Simulation summary

1. amorphous SiO$_2$ slab bearing 4.1 OH per square nanometer of surface, band of the Si-O stretch of OH bonded to Si (mixed with the antisymmetric Si-O stretch of OH bonded to Si; bend of OH bonded to Si; the higher in wavenumber of 2 such; one mode per cell), supercell cross-section 1.5 nm²: rev-vdW-DF2 (remark: one small patch, and a learned potential made the glass) mean bond length ⟨r⟩ of the stretching bonds 1.605 Å